According to ωB97M-V//r2SCAN+rVV10, the reaction Al* + 3 F* + HCOOH(g) → AlF2(HCOO)(g) + HF(g) at the added Al atom (originally bonded to 5 F) on α-AlF3(01-12) with one extra AlF3 formula unit (periodic surface cell, 1.92 nm² in area) (remark: r2SCAN+rVV10 missed its lab check on which materials etch) has an overall reaction energy, normalised to the number of atoms removed of 2.98 eV.

According to ωB97M-V//ωB97X-D3(BJ), the gas-phase reaction MoCl5 + SiF(OH)(OSiH3)2 → Mo(OSiF(OSiH3)2)Cl4 + HCl (second reactant: a molecular model of a silanol beside a fluoride; surface modeled: silica) (remark: not checked against measurements) has an activation enthalpy at 298 K relative to the separated reactants on the doublet surface of 0.1 kJ mol⁻¹.

According to harmonic transition-state theory on optB88-vdW//rev-vdW-DF2, the decomposition of surface-bound NH3 to surface-bound NH2 and H on Ru(10-15) with 5.9 coadsorbed C2H5 per nm² (slab area 1.35 × 10⁻¹⁴ cm² per cell) (remark: the same calculation in rev-vdW-DF2 missed its lab check on clean surfaces' barriers; the layer has a lower arrangement that the search missed; the layer rearranges into a higher form than its reference, and a lower one may exist; the search may have missed a lower arrangement of the layer; any barrier to entering the layer is left out) has a log10 of the reactive uptake coefficient at 300 °C, excluding site blocking by the layer of -4.2.

According to HSE, Cl on C's site next to interstitial O in 4H-SiC (P63mc) (in its lowest form at each charge) (remark: not checked against measurements) has a defect level E(+1/0) − E_v, hydrostatic strain with ΔV/V₀ = -1.5% of 2.632 eV, a defect level E(+1/0) − E_v, hydrostatic strain with ΔV/V₀ = +1.5% of 2.606 eV and a Fermi level above E_V at which the stable charge state changes between +1 and 0, for the lowest-energy defect orientation at +1% strain under uniaxial stress along [100] of 2.582 eV.

At the r2SCAN+rVV10 level, the etch step (*Ge)(*Si)Si(OH)2 + H2O(g) → (*Ge)Si(OH)3 + *SiH (H2O breaking the Si-Si back bond; once the site has reacted with 1 H2O) on hydrogen-passivated Si0.5Ge0.5(100)-2×1 surface with a single H bonded to every dimer atom (at the Si that starts bonded to O at 1.64, O at 1.65, Si at 2.36 and Ge at 2.41 Å, whose 2.36 Å bond breaks, 1.22 nm² cell) (remark: one random arrangement of the alloy) shows a new Si-O bond length in the product of 1.64 Å and a new Si-H bond length in the product of 1.49 Å.

According to r²SCAN, an O atom (neighbours Ga at 1.80 Å (which has 4 O), Zn at 1.88 Å (4 O), Zn at 1.96 Å (4 O); 2.3 Å from the defect) at interstitial H (charge 0; as H on metal; nearest metals Zn at 1.8 Å, Zn at 2.1 Å, Ga at 2.4 Å, Zn at 2.4 Å and Zn at 2.9 Å) in amorphous In-Ga-Zn oxide (In:Ga:Zn = 1:1:4) (remark: a learned potential made the glass; this form is never the stable one in HSE06) has an integrated s spin density within the atom's PAW sphere of 0.007 electrons and a l = 1 projected spin population in the atom's PAW augmentation sphere of 0.099 electrons.

At the r2SCAN+rVV10 level, Hf0.5Zr0.5O2:Y,Ta (6.25 and 6.25 cat%, respectively) in the monoclinic P21/c phase (on a (001) polar-phase template at -2% epitaxial strain, in its own energetically favored orientation, one Hf14Zr14Y2Ta2O64 quasirandom configuration) (remark: not checked against measurements) shows a smallest pseudocubic lattice constant of 4.949 Å, an intermediate pseudocubic lattice parameter of 5.150 Å and a largest of the three pseudocubic cell lengths of 5.354 Å.

At the r2SCAN ΔSCF on r2SCAN+rVV10 geometries level, an O atom (in Cl3H3HfO4Ta; bonded to H and Ta; donating an H bond to O) of the adsorbed product of the step Ta-O-H* + HfCl4 → Ta-O-HfCl3* + HCl (earlier: TaCl5 binds at O-H and loses Cl as HCl, then H2O replaces the grafted group's Cl with OH, releasing HCl (four times)) on α-cristobalite SiO2(101) surface with 4.9 single silanol groups per nm² (adsorbed at an areal density of 0.61/nm²) (remark: not checked against measurements; the product may have lower forms) shows an O 1s chemical shift referenced to the oxygen atom bonded to 2 H in the free H2O molecule of -2.40 eV, an O 1s initial-state shift vs. O bound to 2 H in H2O(g) of 0.67 eV and a screening contribution to the O 1s binding energy shift with respect to O bound to 2 H atoms in gaseous H2O of -3.07 eV.

According to HSE, interstitial Na in bixbyite In2O3 (Ia-3) (in the lowest form on its migration path) (remark: a rival form or path lies close; not checked against measurements) has a lowest principal value of the elastic dipole tensor for q = +1, E_F = E_VBM (positive = expansive) of 8.4 eV, a second-largest principal value of the elastic dipole tensor P_ij at q = +1 with the Fermi level at the valence band edge (positive sign for expansion) of 8.4 eV and an elastic dipole tensor, max. principal value (q = +1, E_F at VBM, > 0 for expansion) of 8.7 eV.

According to RPBE ΔSCF on r2SCAN+rVV10 geometries, a C atom (bonded to O and Co; one of 2 alike) of intact adsorbed dicobalt hexacarbonyl tert-butylacetylene on bare Rh(111) (coverage 1.01 per nm²) (remark: its lab check passed, but had no case like this; at best metastable, as a reacted form is lower) has a C 1s binding energy (referenced to the Fermi level, calibrated to one measured line) of 286.08 eV.

According to GGA-PBEsol, orthorhombic Al6Re (Cmcm) (remark: not checked against measurements) has a ballistic conductance per unit area across the (111) plane of 0.255 ×10¹⁵ S/m² and an orientation-averaged ballistic conductance per unit area of 0.259 ×10¹⁵ S/m².

At the r2SCAN+rVV10 level, polar orthorhombic (Pca21) ZrO2 with Ba on 6.25% of the cation sites and compensating vacancies on 3.12% of the O sites (film orientation (001), -2% biaxial strain, Zr30Ba2O62 simulation cell, one quasi-random structure) (remark: not checked against measurements) shows a mean static dielectric constant at fixed strain of 24.1, a clamped out-of-plane dielectric constant of the film (static) of 28.4, a one third of the trace of the optical dielectric tensor of 5.01, a static relative permittivity ε_r along the long axis a at constant strain of 20.7, a static dielectric constant along b at fixed strain of 23.1 and an ε_c at fixed strain (static, polar axis) of 28.4.

At the r2SCAN-D4//ωB97X-D3(BJ) level, the gas-phase ion-pair formation e⁻ + TaCl2(OMe) → TaCl(OMe)⁺ + Cl⁻ + e⁻ (remark: not checked against measurements) shows a thermochemical threshold E_th(0 K) of 8.32 eV.

According to r²SCAN, wurtzite GaN with Ca on 16.7% of the cation sites and Ti on 16.7% of the cation sites ((0001) film at +2% biaxial strain, one quasi-random Ga32Ca8Ti8N48 cell) (remark: not checked against measurements) has a piezoelectrically stiffened longitudinal sound velocity along the c axis of 6.82 km/s.

According to CCSD(T)//PBE0-D3(BJ), the gas-phase reaction ScCl3(py) → ScCl3 + pyridine (py: pyridine) (remark: not checked against measurements) has a bond-breaking enthalpy at 298 K of 178.7 kJ mol⁻¹.

According to GGA-PBEsol, the band of the N-H stretch of NH bonded to two Si (9 modes per cell) on β-Si3N4(0001) with 6.0 F and 6.0 NH per nm² (computational cell 1.5 nm² in area) (remark: such values missed their lab check in r2SCAN+rVV10) has a harmonic freq. (intensity-weighted avg.) of 3450 1/cm.

At the GGA-PBEsol level, ZrO2, o-phase, Pbca, antipolar (in-plane cell vectors of the polar phase's (001) plane scaled by +3% biaxial strain, own orientation of lowest energy) (remark: not checked against measurements) shows an energy above the polar Pca2_1 film of -20.0 meV per formula unit.

According to scalar-relativistic LDA, a free pair of neutral potassium and rubidium atoms (lowest-energy electronic solution found, head-on encounter, energy as E_CM) (remark: not checked against measurements) has a distance of closest approach at 1 eV of 2.427 Å, a distance of closest approach at 3 eV of 2.127 Å, a distance of closest approach at 10 eV of 1.776 Å, a distance of closest approach at 30 eV of 1.446 Å, a distance of closest approach at 100 eV of 1.089 Å and a distance of closest approach at 300 eV of 0.807 Å.

At the r²SCAN level, an interstitial O2 molecule in amorphous In-Zn oxide (In:Zn = 5:1) (at a site beside a void where it rests at charge 0 as a triplet O2 molecule, with O bonded to no metal, and O bonded to In at 2.46 Å, Fermi level at the conduction band minimum, against O2 gas) (remark: a learned potential made the glass; not checked against measurements, and a related check on crystals missed; without dispersion; one site in one model) shows a defect formation energy, q = 0 of 0.58 eV and a defect formation energy, q = -1 of 0.29 eV.

At the optB88-vdW//rev-vdW-DF2 level, C6H6 adsorbed on Si-terminated C54 TiSi2(111) with 17.6 × 10¹⁴ atoms/cm² of predeposited Si (slab area 1.82 × 10⁻¹⁴ cm² per cell) (remark: the same calculation in rev-vdW-DF2 missed its lab check on clean surfaces; the layer is metastable) shows an adsorption energy E_ads (negative = bound) of -0.57 eV.

According to GGA-PBEsol, wurtzite AlN with Gd on 8.33% of the cation sites ((0001) film at -1% biaxial strain, one quasi-random Al44Gd4N48 cell, lowest unconstrained path found for polarization reversal in 48 formula units) (remark: not checked against measurements) has a ΔE_sw (switching barrier) of 72.3 meV per formula unit.

According to PBE0-D3(BJ) on r2SCAN+rVV10 geometries, the reaction As-As + H2O → As-OH + H-As of one molecule with one As-As bond in glassy As2Se3 (lowest among the bonds of this kind examined) (remark: barely checked against measurements; a learned potential made the glass; probably about 0.2 eV too low, to judge by coupled cluster on molecules; a higher saddle may lie on the way) has a TS energy (relative to the isolated molecule and bare glass) of 1.04 eV.

At the r2SCAN+rVV10 level, a surface Si atom (bonded to 4 Ni and Si, and to C of the adsorbate; 0.1 Å above the adsorbate-free surface's top heavy atom) beside intact adsorbed hexafluoroacetylacetone (enol) on pristine (010) facet of Pnma NiSi (smallest lattice constant b) (adsorbed at an areal density of 0.89/nm²) (remark: the thin slab distorts; the surface is metastable, as it has a lower form) shows a distance from Si to its nearest bonded Ni neighbour of 2.32 Å, a longest Si-Ni bond distance of 2.49 Å, a d_Si-Si of 2.45 Å and a surface–adsorbate Si–C bond length of 2.08 Å.

At the scalar-relativistic r2SCAN level, a free pair of neutral strontium and molybdenum atoms (pair potential normalized to the Coulomb repulsion of the bare nuclei, lowest electronic state obtained) (remark: not checked against measurements) shows a ratio of the interatomic potential to the unscreened nuclear Coulomb repulsion at 2.4 Å of 5.83e-05, a ratio of the interatomic potential to the unscreened nuclear Coulomb repulsion at 2.6 Å of 2.53e-05, a ratio of the interatomic potential to the unscreened nuclear Coulomb repulsion at 2.8 Å of -1.26e-05 and a ratio of the interatomic potential to the unscreened nuclear Coulomb repulsion at 3 Å of -5.31e-05.